With r²SCAN, we obtain for Ta₂Mg₂O₇ [C2/m] (remark: without LO-TO splitting) a top zone-centre optical mode of 958 cm^-1.
With HSE06, we obtain for wolframite-type scandium tantalate [P2/c] (-1% [010] uniaxial strain) a calculated band gap of 5.82 eV.
Calculations on Al₅P₂As₂Bi [R3m] ((0001) biaxial strain, ε = -1%) with optB88-vdW yield an average DOS within approximately ±0.2 eV of the Fermi level of 0.086 states/eV per atom, a strain energy of 2.118 meV/atom and an average in-plane stress (tensile positive) of -1.400 GPa.
Calculations on ordered Cs₀.₅Rb₀.₅InO [Cm] with r²SCAN yield a lowest Γ-point phonon frequency excluding acoustic modes (imaginary reported as negative) of 49.79 cm^-1, an average high-frequency dielectric constant of 5.048 and an isotropically averaged refractive index n(λ → ∞) of 2.247.
Calculations on Ag₂Pt₃PdS₆ [C2/m] with PBEsol yield a mean atomic volume of 17.9 Å3/atom.
Calculations on LaRhSi [P4/nmm] with SevenNet-0 (machine-learned potential) yield a VRH shear modulus G of 19.27 GPa, a modulus of elasticity (Hill average) of 52.25 GPa, an elastic constant C11 of 109.0 GPa, an elastic constant C12 of 67.82 GPa, an elastic constant C13 of 45.05 GPa and an elastic constant C33 of 57.62 GPa.
Calculations on ordered Sc₀.₂₅In₀.₅Al₀.₂₅N [R3̄m] ((0001) biaxial strain, ε = +2.4%) with OFR2 yield a strain energy of 17.48 meV/atom and an average in-plane stress (tensile positive) of 10.18 GPa.
Calculations on A-type yttrium oxide [P3̄m1] (+2.4% (0001) biaxial strain, out-of-plane dimension fixed) with LDA yield an average high-frequency dielectric constant of 4.473, an isotropically averaged refractive index n(λ → ∞) of 2.115 and a signed birefringence (n_ε − n_ω) of -0.031. Experimentally, unstrained Y2O3 (Ia-3) has an electronic permittivity of 3.7 (square of refractive index). Experimentally, unstrained Y2O3 (bixbyite, Ia-3) has a refractive index of 1.91 (at 589 nm).
Calculations on Ti2PtAuIn2 [P-6m2] with vdW-DF yield an average DOS within approximately ±0.2 eV of the Fermi level of 0.926 states/eV per atom.
Calculations on calcium zirconate [R3̄] with PBEsol (remark: doubtful) yield a hole conductivity effective mass (directional harmonic mean) of 2.420 m_e.
Calculations on PdMoZr₂ [P4/mmm] with r2SCAN+SOC yield an average DOS within approximately ±0.2 eV of the Fermi level of 0.617 states/eV per atom and a mean magnitude of the group velocity on the Fermi surface of 3.997 10⁵ m/s.
With RPA@r2SCAN, we obtain for MoZrSe₄ [P6̄m2] an enthalpy of formation of -0.96 eV per atom.
With r²SCAN, we obtain for PbGeSiN₄ [Imma] a ρ_calc of 7.819 g/cm³, a mean nearest-neighbour distance of 1.902 Å, an a-axis lattice constant of 6.034 Å, a b of 6.049 Å, a c of 8.471 Å and an average distance from the Pb site to its 6 nearest neighbors of 2.212 Å.
Calculations on ordered Ba₀.₇₅Sr₀.₂₅HfO₃ [Amm2] (+3.6% (001) biaxial strain, out-of-plane dimension fixed) with HSE06+BSE yield an index of refraction at 589 nm (excitons included) of 2.167.
With r²SCAN, we obtain for Ca2HgNBi [P4/mmm] an elastic constant C33 of 103.3 GPa, an elastic constant C44 of 39.00 GPa, a VRH Poisson's ratio of 0.271, an aggregate compressional wave velocity V_P of 3.799 km/s, a transverse acoustic velocity v_T in polycrystalline form of 2.129 km/s and a θ_D from elastic constants of 250.4 K.
Calculations on Al₃Ga₂P₂N₃ [R3m] with PBEsol yield a θ_D from elastic constants of 546.1 K.
With HSE06+D3, we obtain for GaBrI₂ [P1̄] an a-axis lattice constant of 7.212 Å, a b of 7.669 Å, a c of 7.813 Å, a ρ_calc of 3.922 g/cm³, a mean nearest-neighbour distance of 2.429 Å and a smallest first-neighbour distance of bromine of 2.288 Å.
With HSE12s, we obtain for half-Heusler IrNbGe [F4̄3m] a calculated minimum direct band gap of 2.035 eV.
Calculations on Sn₃HfS₈ [R3̄m] with r²SCAN yield an enthalpy of formation of -0.80 eV per atom.
With r²SCAN, we obtain for Hf3Zn2Ga [P4/mmm] an average DOS within approximately ±0.2 eV of the Fermi level of 0.538 states/eV per atom, an orientationally averaged unscreened plasma frequency of 3.515 eV, a Drude ħω_p (ab-plane component) of 4.008 eV, an unscreened plasma frequency along c of 2.223 eV, a direction-averaged resistivity scaling figure of merit (ρ_0λ) of 18.40 10⁻¹⁶ Ω m² and a ρλ figure of merit for basal-plane transport of 13.78 10⁻¹⁶ Ω m².
Calculations on Pt₂NbS₂Se₄ [P3m1] with r2SCAN+rVV10 yield an average DOS within approximately ±0.2 eV of the Fermi level of 0.326 states/eV per atom.
With GW (G₀W₀@r2SCAN), we obtain for tetragonal platinum(II) sulfide (-1% [100] uniaxial strain) a calculated minimum direct band gap of 1.463 eV. Measurements on unstrained PtS (P42/mmc) find a band gap of 0.64 eV (thermal gap).
With r²SCAN, we obtain for SnZn₂Ti₂ [Cmmm] (keeping the Sc₂Zn₂Sn lattice) an average DOS within approximately ±0.2 eV of the Fermi level of 0.745 states/eV per atom, an orientationally averaged unscreened plasma frequency of 2.642 eV and a direction-averaged resistivity scaling figure of merit (ρ_0λ) of 17.92 10⁻¹⁶ Ω m².
Calculations on NiNbSi [P6₃mc] with AM05 (remark: doubtful: it includes the strain energy of another functional's geometry) yield an enthalpy of formation of -0.66 eV per atom.